DFT results

Task: estimate the DFT-HSE06 result for CsAgH₃ [#139].
Answer: theoretical bandgap energy 2.97 eV

Task: estimate the HSE12s result for 1T-VSe₂ (under uniaxial strain of -2% in the [0001] direction).
Answer: maximum spin magnetic moment on a single atom 1.793 μ_B

Task: estimate the HSEsol result for Ag₂Al [#8].
Answer: theoretical bandgap energy 0.00 eV

Q: What does DFT-r2SCAN give for Li₂PbSe₂ [#164]?
A: The theoretical minimum direct band gap is 1.986 eV.